DFT results

| formula | symmetry | method | result |
|---|---|---|---|
| AgPdTi₄ | P4/mmm | DFT-r2SCAN | mean Bader charge on palladium atoms -1.28 e; mean Bader charge on silver atoms -0.99 e |
| Ni₂Y₄Zn₃ | P2/m | DFT-r2SCAN | mean Bader charge on yttrium atoms 1.48 e; mean Bader charge on nickel atoms -1.25 e; mean Bader charge on zinc atoms -1.14 e |